Computed values

| Crystal | Space group | System | Theory | Distance between the In-As neighbours that the load stretches most (at 0% tensile strain) [Å] | Distance between the In-As neighbours that the load stretches most (at 1% tensile strain) [Å] | Distance between the In-As neighbours that the load stretches most (at 2.5% tensile strain) [Å] | Distance between the In-As neighbours that the load stretches most (at 5% tensile strain) [Å] | Distance between the In-As neighbours that the load stretches most (at 7.5% tensile strain) [Å] | Distance between the In-As neighbours that the load stretches most (at 10% tensile strain) [Å] |
|---|---|---|---|---|---|---|---|---|---|
| InAs | F$\bar{4}$3m, #216 | [211] tensile deformation with full transverse and shear relaxation | r²SCAN | 2.646 | 2.655 | 2.671 | 2.700 | 2.734 | 2.774 |